First-principles data

| formula | space group | system | theory | remark | result |
|---|---|---|---|---|---|
| ordered In<sub>0.5</sub>Ga<sub>0.5</sub> | Pm-3m | - | PBE | - | density of states within about 0.2 eV of the Fermi energy 0.409 states/eV per atom; mean magnitude of the group velocity on the Fermi surface 14.39 10⁵ m/s |
| Zr<sub>6</sub>NiZn | Pm-3 | +0.8% uniaxial strain along [111] | PBEsol | - | unit-cell edge length a 5.375 Å; density 7.181 g/cm³; average nearest-neighbor distance ⟨d<sub>NN</sub>⟩ 2.734 Å; shortest Zn–neighbor distance in the first coordination shell 3.003 Å; longest Zn bond length in the first coordination shell 3.024 Å; avg. transverse strain ε<sub>T</sub> -0.357 % |
| LaPd<sub>2</sub>P<sub>2</sub> | I4/mmm | on the lattice of LaNi2P2 | PBE | - | density of states within about 0.2 eV of the Fermi energy 0.281 states/eV per atom |
| Zn2HfSnO6 | R3 | - | PBEsol | - | directional harmonic mean hole mass ⟨1/m<sub>h</sub>*⟩⁻¹ 2.909 m_0 |
| HfSnO<sub>4</sub> | Cmmm | - | GW (G0W0 from PBEsol) | - | computed bandgap 3.98 eV |
| HfMo<sub>2</sub>N<sub>3</sub> | P-6m2 | - | PBE | - | density 10.66 g/cm³; average nearest-neighbor distance ⟨d<sub>NN</sub>⟩ 2.212 Å; unit-cell edge length a 2.939 Å; cell parameter along the c axis 17.17 Å |
| Ga<sub>2</sub>SeTe<sub>2</sub> | - | ultrathin sheet, on the lattice of Sb2SeTe2 | PBE | without LO-TO splitting | highest phonon wavenumber at q = 0 (without LO–TO splitting) 174 cm^-1 |
| BaHfNCl | R3m | - | revTPSS | doubtful: it includes the strain energy of another functional's geometry | formation energy from the elements -1.29 eV atom⁻¹ |
| InGa<sub>2</sub>BSb<sub>4</sub> | Pmm2 | - | PET-OMat-S (machine-learned potential) | - | Debye temperature Θ<sub>D</sub> from the average sound velocity 239.9 K |
| Ba<sub>2</sub>NF | P-3m1 | +4.5% biaxial strain in the (0001) plane, other dimensions held | PBE | - | directional harmonic mean hole mass ⟨1/m<sub>h</sub>*⟩⁻¹ 3.029 m_0; strain energy 31.68 meV atom⁻¹; direction-averaged in-plane stress σ<sub>ip</sub> (positive for tension) 4.533 GPa |
| La2YLuO6 | P3m1 | -2% biaxial strain in the (0001) plane | PBE | - | computed direct band gap 3.573 eV |
| RuFeS<sub>4</sub> | P2/m | - | PBEsol | without LO-TO splitting | highest phonon wavenumber at q = 0 (without LO–TO splitting) 479 cm^-1 |